Simulation summary

* C6H2O2Cl4·3H2O in P-1: r²SCAN with spin–orbit coupling valence-band spin splitting Δv 0.00 meV, valence-band spin-splitting coefficient α 0.00 eV Å, conduction-band spin splitting Δc 0.00 meV, conduction band spin splitting parameter αc 0.00 eV Å